First-principles data

Mn5Si3-type Zr5Si3 (P6_3/mcm, #193), structure optimized with r2SCAN | LAK + Boltzmann transport with a constant relaxation time (remark: the same calculation in r2SCAN missed its lab check on Hall coefficients for a constant mean free path; a component's sign depends on the scattering that is assumed) | initial slope dρ_H/dB of the ordinary Hall resistivity for B ∥ a at 295 K (negative if electron-like) 0.345 ×10⁻¹⁰ m³/C | weak-field ordinary Hall constant at 295 K for a c-axis field (positive if hole-like) 11.2 ×10⁻¹⁰ m³/C | direction-averaged ordinary low-field Hall coefficient RH at 295 K (negative for electrons) 3.98 ×10⁻¹⁰ m³/C